DFT results

amorphous In-Ga-Zn oxide (In:Ga:Zn = 2:3:1), O atom (bonded to 2 Ga and 2 Zn; to 1 In, 2 Ga and 1 Zn without the defect; 3.68 Å from the defect) at an O vacancy holding one H (charge -1; as H on metal; the missing O was bonded to 2 In, 1 Ga and 1 Zn; nearest metals In at 1.7 Å, Zn at 2.2 Å, Ga at 2.3 Å, In at 3.1 Å and Ga at 3.4 Å)
functional: HSE06 on r2SCAN geometries
remark: such values missed their lab check; a learned potential made the glass; it may ionize in a larger cell; metals trap two of the electrons, and in HSE06 such forms are almost never as stable as charge +1; the sign means little, as η is near 1
¹⁷O quadrupole coupling constant (C_Q): 2.82 MHz

bare Cu(111), surface Cu atom (bonded to 9 Cu, and to Cl of the adsorbate; level with the adsorbate-free surface's top heavy atom; one of 6 alike) beside the adsorbed product of the step WCl4* → WCl3* + Cl* (earlier: WCl5 dissociates at its bond to Cl), coverage 1.14 per nm²
functional: r2SCAN on r2SCAN+rVV10 geometries
remark: the product may have lower forms
atoms-in-molecules (AIM) charge on Cu in the ground state: 0.15 e
final-state Bader charge of Cu, including the core-hole charge: 0.65 e
range (max − min) of Cu 2p3/2 shifts over like atoms in the initial-state approximation: 0.07 eV

adsorbate-free hexagonal La$_2$O$_3$(0001), Si atom (in C3H9Si; bonded to 3 C, and to O of the surface) of reacted SiMe3Cl (split into C3H9Si (on O) and Cl (on La)), 0.83 nm⁻² coverage
functional: r2SCAN+rVV10
remark: other products may be lower
r(Si-C): 1.87 angstrom
silicon–oxygen bond distance to the surface: 1.65 angstrom
vertical offset Δz from the highest non-H atom of the pre-adsorption surface: 2.0 angstrom

an extra Al atom in amorphous GeSe2, charge +3, mean over cells' lowest sites
functional: DFT (r2SCAN)
remark: a learned potential made the glass; the guest binds to a flaw of the glass in some cells
Al Bader charge: 2.23 e
total magnetic moment: 0.0 μ_B

amorphous In-Zn oxide (In:Zn = 1:3), O atom (neighbours Zn at 1.99 Å (which has 4 O), Zn at 2.00 Å (4 O), Zn at 2.06 Å (4 O), In at 2.20 Å (4 O); 2.74 Å from the defect) at an O vacancy (charge +2; the missing O was bonded to 1 In and 3 Zn; nearest metals Zn at 2.3 Å, Zn at 2.3 Å, Zn at 2.5 Å, In at 2.5 Å and Zn at 3.1 Å), 1 eV broadening, energy scale calibrated to ZnO's measured peak
functional: LAK with a full core hole on r2SCAN geometries
remark: not checked against measurements; a learned potential made the glass; includes a lasting rearrangement of the glass
O K-edge XAS peak cross-section (1st of 3 peaks): 1.05 Mb
O K-edge XANES peak height (absolute cross section, 2nd of 3 peaks): 0.72 Mb
photoabsorption cross-section σ at the 3rd of 3 O K-edge peaks: 0.59 Mb

amorphous In-Ga-Zn oxide (In:Ga:Zn = 1:3:2), O atom (bonded to 1 In and 2 Ga; 3.39 Å from the defect) at interstitial H (charge -1; as a hydroxyl; nearest metals Ga at 2.3 Å, Zn at 2.5 Å, Zn at 3.0 Å, In at 3.2 Å and Zn at 3.4 Å)
functional: LAK on r2SCAN geometries
remark: such values missed their lab check; a learned potential made the glass; metals trap two of the electrons, and in HSE06 such forms are almost never as stable as charge +1
¹⁷O quadrupole coupling constant (C_Q): -3.59 MHz

an O vacancy near the interface of SiO2 on the polar faces of Al0.25Ga0.75N, 2.6 Å into the amorphous SiO2 from interface 1, the metal face, (0001), of Al0.25Ga0.75N against SiO2, at a site bonded to 2 Si
functional: hybrid DFT (HSE06)
remark: one site in one model; a metastable level; this method missed its lab check
E(+2/+1) − E$_V$, with E$_V$ of Al$_{0.25}$Ga$_{0.75}$N: 1.84 eV
energy from the +2/+1 defect transition level up to the Al$_{0.25}$Ga$_{0.75}$N CBM: 1.87 eV
thermodynamic charge-state transition energy (+2/+1) measured from the valence band top of amorphous SiO$_2$: 2.85 eV
energy from the +2/+1 transition level up to the amorphous SiO$_2$ CBM: 4.62 eV
E(+1/0) − E$_V$, with E$_V$ of Al$_{0.25}$Ga$_{0.75}$N: 0.87 eV
energy from the +1/0 defect transition level up to the Al$_{0.25}$Ga$_{0.75}$N CBM: 2.85 eV

bixbyite Y$_2$O$_3$(111) with a bridging hydroxyl coverage of 3.1 OH/nm², reaction O-H* + O-Y(C5H5)2* → (O)2Y(C5H5)* + CpH (later ligand exchange; following O-H* + YCp3 → O-Y(C5H5)2* + CpH; the grafted Y is bonded to one O and one OH of the surface), slab model with a 1.94 nm² lateral cell
functional: transition-state theory on RPBE//r2SCAN+rVV10
remark: r2SCAN+rVV10 missed its lab check on barriers
log10 of the rate constant in s⁻¹ at 100 °C: -7.4
log10 of the rate constant in s⁻¹ at 200 °C: -3.1
log10 of the rate constant in s⁻¹ at 300 °C: -0.3
log10 of the rate constant in s⁻¹ at 400 °C: 1.6

4H-SiC, substitutional B impurity at the Si site paired with a substitutional vanadium impurity at the Si site, 4H polytype, charge -1, spin 1/2, on the hexagonal site of Si and the quasi-cubic site of Si, about C1 symmetry, nucleus: Si with 4 C at 1.86 to 1.89 Å, 3.09 Å from the atom with the most spin
functional: hybrid DFT (HSE06)
remark: the isotropic part lacks core polarization
²⁹Si a$_{iso}$: -30.1 MHz
²⁹Si anisotropic hyperfine parameter b (with A∥ = a + 2b): -1.68 MHz

wet-etch reaction in which aqueous OH⁻ breaks the Si-Si bond of silicon modeled as a SiH(SiH$_3$)$_2$-SiH$_3$ cluster, microsolvated by 2 extra waters, 1 mol/L etchant, associative route
functional: r2SCAN-D4/SMD//B3LYP-D4
remark: this method missed its lab check
Gibbs energy change ΔG for forming the prereaction complex from the separated reactants at 25 °C: 29.4 kJ/mol
ΔG of TS1 for Si-O bond formation at 25 °C with respect to the separate reactants: 40.9 kJ/mol
Gibbs energy change from the separated reactants to the first intermediate (adduct) at 25 °C: 24.8 kJ/mol
Gibbs free energy ΔG at 25 °C of the second transition state, in which the Si–Si bond breaks, referenced to infinitely separated reactants: 52.2 kJ/mol
ΔG of the second intermediate vs. separated reactants (bond broken, new group bound to the center, 25 °C): 38.3 kJ/mol
relative Gibbs energy of the third transition state (hydrogen transfer, 25 °C, separated reactants = 0): 30.8 kJ/mol

corundum (Al$_2$O$_3$), $\mathrm{C_{Al}}$-$\mathrm{Ga_{Al}}$, charge +2, C1 symmetry, local vibrational mode: the highest of 3
functional: DFT (r2SCAN)
remark: its lab check passed, but had no case like this; a nearby empty level may soften the modes too much
harmonic isotope shift ν(¹³C) − ν(¹²C) for substitution of the defect C atom: -41.4 1/cm
harmonic isotopic shift on replacing ¹⁶O with ¹⁸O at a site 1.29 Å from the defect's C: -11.8 1/cm

amorphous mixed oxide of indium, gallium and zinc in the atomic proportions 1:4:1, O atom (bonded to 1 In and 2 Zn; 3.63 Å from the defect) at an O vacancy holding two H (charge +2; as one H on metal and a hydroxyl; the missing O was bonded to 1 In, 1 Ga and 1 Zn; nearest metals Ga at 2.1 Å, Zn at 2.2 Å, In at 2.7 Å, Ga at 2.8 Å and Zn at 3.1 Å)
functional: HSE06 on r2SCAN geometries
remark: such values missed their lab check; a learned potential made the glass
¹⁷O quadrupole coupling constant (C_Q): 5.73 MHz

H-terminated Ge(110) (apart from the reaction site), band of the wag of H bonded to B and Ge (mixed with the rock of BH2 bonded to two Ge; twist of BH2 bonded to two Ge; one mode per cell) at the reacting site after the step B2H6(g) → BH3* + BH3(g) (at two bonded surface atoms (bare Ge and bare Ge)), computational cell 1.4 nm² in area
functional: r2SCAN+rVV10
remark: the product may have lower forms
weight of the assigned motion in the band: 41 %

zinc-blende BN, $\mathrm{B_{i}}$ center, μ$_{tot}$(q = +3) = 0 μB, μ$_{tot}$(q = +2) = 1 μB
functional: hybrid DFT (HSE06)
remark: one charge is never the lowest (negative U); from an extrapolated curve; such values missed their lab check
reorganization energy in charge state +2, from the optimized geometry of charge state +3: 2.53 eV

InGaZnO$_4$ (space group R3m) doped with 1.4×10²¹ cm⁻³ As on 11.1% of the In sites, non-SOC calculation, crystal with distinct Ga and Zn layers, ordered array of charge-neutral dopants, local symmetry C$_s$, undoped lattice constants from r2SCAN
functional: LAK on r2SCAN geometries
remark: not checked against measurements; another form is close in energy, and other methods may prefer it
shift of the valence band maximum on doping, referenced to the host atomic cores: 0.009 eV
Bloch spectral weight of the VB edge: 98 %
atom-projected weight of As at the valence band edge E$_V$: 0.0 %

C diffusion along the (10-11)[1-210] symmetric tilt grain boundary in hcp Ru
functional: DFT (PBEsol)
remark: the same calculation in r2SCAN missed its lab check
E$_a$ along [1$\bar{2}$10], with any defect formation energy included: 1.11 eV
E$_a$ along [10$\bar{1}$$\bar{2}$], with any defect formation energy included: 1.99 eV
minimum activation energy over directions, referenced to bulk diffusion: -0.46 eV
segregation-corrected activation energy difference, Q$_{gb}$ + E$_{seg}$ − Q$_{bulk}$ (easiest direction): -0.92 eV

ceria (CeO2) (Fm-3m), interstitial Fe
functional: DFT (r2SCAN)
remark: this charge state isn't settled
Fe–O nearest-neighbour bond length for charge +6: 1.81 angstrom
Fe–O nearest-neighbour bond length for charge +4: 1.85 angstrom

H-transfer step AlH$_3$(N(CH$_3$)$_3$)* → AlH$_2$(N(CH$_3$)$_3$)* + H* on Ir(111) carrying 6.8 preadsorbed Cl per nm², slab area 1.03 × 10⁻¹⁴ cm² per cell
functional: optB88-vdW//rev-vdW-DF2
remark: the same calculation in rev-vdW-DF2 missed its lab check on clean surfaces' barriers; the saddle has no imaginary mode on a rigid slab; the clean surface's value is doubtful
coverage-induced shift of the transition-state energy from its clean-surface value, both relative to the gas phase: -0.43 eV

the reaction MoCl5* → MoCl4* + Cl* on Si-terminated Mo3Si(110) precovered with 17.7 Mo per nm², 1.35 nm² cell
functional: rev-vdW-DF2
remark: this method missed its lab check on clean surfaces' barriers; an adsorbed state may be short-lived; it may split as it lands; a reactant or product has no intact minimum; further bonds break past the saddle
energy barrier for the surface reaction from the adsorbed initial state: 0.06 eV

non-crystalline SiO$_2$ bearing 4.1 surface OH groups per nm², reaction O-H* + SiMe4 → O-SiMe3* + CH4 (first ligand exchange), simulation box cross-sectional area: 1.45 nm2
functional: r2SCAN+rVV10
remark: one patch of a glass that a learned potential made; the reference surface relaxed to a lower form
pre-reaction HOMO level of the slab relative to E$_{vac}$: -7.91 eV
E$_{LUMO}$ of the slab vs. vacuum (before the step): -1.75 eV
post-reaction HOMO level of the slab relative to E$_{vac}$ (any gaseous by-product removed): -7.58 eV
post-reaction slab LUMO (vs. vacuum, any volatile product removed): -1.56 eV

gas-phase protolysis Ni(CH2CHCH2)Cp + CH3C(O)OH → Ni(CH2CHCH2)(CH3C(O)O) + CpH
functional: PBE0-D3(BJ)//ωB97X-D3(BJ)
remark: the same calculation in ωB97M-V missed its lab check on activation energies; part of the path wasn't followed, so the barrier may be higher
298 K activation enthalpy for the singlet channel measured from the separated-reactant asymptote: 50.6 kJ/mol

amorphous mixed oxide of indium, gallium and zinc in the atomic proportions 3:2:1, 17 non-hydroxyl O atoms (those within 4 Å of the defect) at an O vacancy holding two H (charge +2; as one H on metal and a hydroxyl; the missing O was bonded to 1 In, 1 Ga and 1 Zn; nearest metals Zn at 1.9 Å, Ga at 1.9 Å, In at 2.3 Å, Ga at 3.3 Å and In at 3.7 Å)
functional: DFT (r2SCAN)
remark: not checked against measurements; a learned potential made the glass; without the cell's charged background, about 0.2 eV higher per unit of positive charge
mean O 1s ΔBE (initial state, same atoms, defective minus defect-free): 0.20 eV

AuAl$_2$ (Fm$\bar{3}$m, #225), W impurity, chemical potentials bounded by the elemental phases or spontaneous vacancy formation, competing compounds not considered
functional: optB86b-vdW on r2SCAN geometries
remark: the same calculation in r2SCAN missed its lab check
Q (V_Al mechanism, equilibrium, Au-rich, from the most stable site): 2.32 eV
activation energy for Al-vacancy-mediated diffusion at equilibrium under Al-rich conditions, referenced to the most stable site: 4.25 eV

splitting of surface-bound SiH$_2$Cl$_2$ into adsorbed SiHCl$_2$ and one hydrogen adatom on the silicon-terminated (10$\bar{1}$2) face of NbSi$_2$ precovered with 9.1 chlorine atoms per square nanometer, slab area 1.53 × 10⁻¹⁴ cm² per cell
functional: harmonic transition-state theory on RPBE//rev-vdW-DF2
remark: the surface itself rearranges; the layer rearranges into a lower form than its reference; an adsorbed state may be short-lived; it may split as it lands; the layer has a lower arrangement that the search missed; counts from the reactant's rearranged layer; the top may be too high, as its layer is in a higher form than the reactant's; the search may have missed a lower arrangement of the layer; may include a further rebuilding of the surface; the barrier may be far too high, as the top wasn't joined to the reactant; no saddle, as the path falls straight to the products; the reactant is unbound in this method, so this means little
log10 of the forward rate constant in s⁻¹ at 200 °C: -13.0
log10 of the forward rate constant in s⁻¹ at 300 °C: -8.9
log10 of the forward rate constant in s⁻¹ at 400 °C: -6.1